- Ti$_2$FePt$_2$CuAl$_2$ [P-4m2], Ni substituting for Cu (Ni$_{\mathrm{Cu}}$), 1 out of 4: r²SCAN+rVV10 (remark: doubtful: it includes the strain energy of another functional's geometry) substitution energy E$_{sub}$ -0.4 eV
- Ta-Pd compound TaPd$_2$ [Immm], Cr substituting for Pd (Cr$_{\mathrm{Pd}}$), 1 out of 18: r²SCAN+rVV10 (remark: doubtful: it includes the strain energy of another functional's geometry) substitution energy E$_{sub}$ 1.5 eV